SrBe3O4 (space group P-62c) was studied in r2SCAN+rVV10, where its density ρ equals 3.67 g/cm^3, its signed distance to the hull of all other phases (positive above) equals -4 meV/atom and its cohesive energy equals 6.16 eV/atom.

Within band alignment in G0W0 (on r2SCAN's bands), the (001) tetragonal TlBiOF2 surface (space group P4/nmm, No. 129) is found to have a G₀W₀ ionization energy (IE) of the lowest-energy facet of 6.42 eV and an EA (G0W0) of 2.19 eV.

hexagonal Sc4C2PI (space group P-6m2, No. 187) was studied in r2SCAN+rVV10, where its formation energy equals -1.03 eV/atom.

rhombohedral Li2Al3AsO8 (space group R-3m, No. 166) was studied in r2SCAN, where its bulk modulus B equals 160 GPa.